tetragonal AgHg2InS4 (space group I-42m, tetragonal)
functional: r2SCAN+rVV10
mean phonon frequency: 160 cm-1
Debye temperature of the mean phonon frequency: 307 K
widest phonon gap: 73 cm-1
zero point energy: 29.8 meV/atom
isochoric specific heat at 298 K: 0.247 J/(g K)

monoclinic FeCH3PO3·H2O (space group P2_1, monoclinic)
functional: r2SCAN+rVV10
mean phonon frequency (Fe): 198 cm-1
mean phonon frequency (H): 1621 cm-1
mean phonon frequency (C): 700 cm-1
mean phonon frequency (P): 603 cm-1
mean phonon frequency (O): 465 cm-1

tetragonal SnGe3 (space group P-4m2, tetragonal)
functional: r²SCAN
mean phonon frequency: 168 cm-1
Debye temperature of the mean phonon frequency: 322 K
widest phonon gap: 0 cm-1
zero point energy: 31.2 meV/atom
isochoric specific heat at 298 K: 0.278 J/(g K)

polydymite (Ni3S4)
functional: r²SCAN
mean phonon frequency (Ni): 214 cm-1
mean phonon frequency (S): 285 cm-1